Calculated properties

Compound	Space group	Functional	Refractive index at 589 nm (at 16° from a)	Refractive index at 589 nm (at 26° from c)	Refractive index at 589 nm (at 12° from b)
TaP4S5Cl5	P-1	r2SCAN+rVV10 shifted to the HSE06 gap	2.25	2.36	2.47